Computed values

At the Boltzmann equation in PBEsol level, BaLaSmCuO₅ in Cmmm (temperature: 300) shows a mean width of the phonons, as a share of their frequency, at 300 K by the Boltzmann equation in PBEsol of 3.40 % and a share of the lattice thermal conductivity that is tunnelling between modes at 300 K by the Boltzmann equation in PBEsol of 16.94 %. At the Boltzmann equation in PBEsol level, quaternary Heusler TiFeCoAl (temperature: 300) shows a mean width of the phonons, as a share of their frequency, at 300 K by the Boltzmann equation in PBEsol of 0.20 % and a share of the lattice thermal conductivity that is tunnelling between modes at 300 K by the Boltzmann equation in PBEsol of 0.00 %.